compound; symmetry; method; remark; result
Fm-3m CaF2(111) on Pnma Ca3AsN(110), fit 3; -; r2SCAN+rVV10; -; "work per unit area to separate the interface into two free surfaces 0.507 J m⁻²; shortest interatomic distance across the interface 2.28 Å; potential step due to the interface dipole -0.458 eV"
film of cubic CdS (110) on cubic Cu₃NbSe₄ (110); -; r2SCAN+rVV10 with HSE06 band edges; -; "Ev(CdS) - Ev(Cu₃NbSe₄) -1.14 eV; Ec(CdS) - Ec(Cu₃NbSe₄) -1.18 eV"
As₁₆B₂Be₃Ga₈GeSi₂; P4̄, No. 81; G0W0@r2SCAN (with r2SCAN's spin-orbit coupling added); -; computed minimum direct band gap (G0W0+SOC) 1.43 eV
Fm-3m TaN(100) on Pnma GdGaO3(001); -; r2SCAN+rVV10 with HSE06 band edges; "this method failed a lab check: a barrier's change between two metals on one substrate; 4f levels left out"; "φBn 1.34 eV; φBp 4.48 eV"